Co1 Gd2 Sn4 (space group Amm2) / r²SCAN / states at the Fermi level per eV per atom of its element (Gd 5d): 0.49 / states at the Fermi level per eV per atom of its element (Gd 4f): 0.051 / states at the Fermi level per eV per atom of its element (Co 3d): 0.92 / states at the Fermi level per eV per atom of its element (Sn 5s): 0.042 / states at the Fermi level per eV per atom of its element (Sn 5p): 0.22
Hf2PdZn16 (space group R3m) / r²SCAN / states at the Fermi level per eV per atom of its element (Hf 5d): 1.03 / states at the Fermi level per eV per atom of its element (Pd 4d): 0.16 / states at the Fermi level per eV per atom of its element (Zn 3d): 0.008